## Ba3Nb2Mo2O12 [Fdd2]
DFT-r2SCAN results
average volume per atom: 13.8 A^3/atom

## NdW$_2$O$_7$ [I4/mmm]
DFT-r2SCAN results
average volume per atom: 12.4 A^3/atom

## Tl(OH)3 [R-3]
r2SCAN+rVV10 results
average volume per atom: 9.8 A^3/atom

## YFeCo$_3$Ni [P-6m2]
DFT-r2SCAN results
average volume per atom: 13.9 A^3/atom

## La$_2$NiSn$_6$ [Amm2]
DFT-r2SCAN results
average volume per atom: 26.7 A^3/atom

## Sc$_3$InSe$_6$ [I4$_1$/amd]
r2SCAN+rVV10 results
average volume per atom: 25.9 A^3/atom

## Co$_6$B [P4/mbm]
DFT-r2SCAN results
average volume per atom: 9.9 A^3/atom

## RbBaHgSb [P4/nmm]
DFT-r2SCAN results
average volume per atom: 39.3 A^3/atom

## La$_3$MoS$_6$ [Pnnm]
HSE06+D3 results
average volume per atom: 21.8 A^3/atom

## TcCo$_3$ [P6$_3$/mmc]
DFT-r2SCAN results
average volume per atom: 11.3 A^3/atom

## BaIn2ZrN4 [I-42m]
DFT-r2SCAN results
average volume per atom: 17.1 A^3/atom

## BaMgMoO5 [P-1]
DFT-r2SCAN results
average volume per atom: 16.4 A^3/atom

## LaMnFeCrN4 [Cc]
DFT-r2SCAN results
average volume per atom: 13.0 A^3/atom

## Ca$_2$FeN$_3$ [C2/c]
DFT-r2SCAN results
average volume per atom: 13.4 A^3/atom

## Rh$_2$FeAl [Fm-3m]
DFT-r2SCAN results
average volume per atom: 13.3 A^3/atom

## MgZrSe$_3$ [Imma]
r2SCAN+rVV10 results
average volume per atom: 25.4 A^3/atom